| Formula | Symmetry | Theory | Energy of formation [eV/atom] |
|---|---|---|---|
| Y3Zr7Si8 | P1 | r2SCAN | -0.89 |
| YLi5S4 | P21/m | r2SCAN | -1.73 |
| BaTiWO6 | P6322 | r2SCAN | -2.99 |
| RbKPtC2 | P-3m1 | r2SCAN | -0.16 |
| W2CoB2 | P4/mbm | r2SCAN | -0.32 |
| InIr2La2 | Cmmm | r2SCAN | -0.72 |
| ThAc3PSe5 | Pmn21 | r2SCAN+rVV10 | -2.19 |
| MnGeTe3 | R-3 | PBE | -0.10 |
| CsCaAs | P4/nmm | r2SCAN | -1.06 |
| SmFeN2 | P4/mmm | r2SCAN | -0.96 |
| Ti3CrO6 | Ia-3 | r2SCAN+U+rVV10 | -2.97 |
| Mn6Li2Na3P6 | Cmm2 | r2SCAN | -0.67 |
| Zr2ZnGa2 | Fdd2 | r2SCAN | -0.59 |
| CeAsTe | Pnma | r2SCAN | -1.42 |
| Ni9O8F2 | R-3m | r2SCAN+U | -1.39 |
| Mn2Pd3As | P-3m1 | r2SCAN | -0.40 |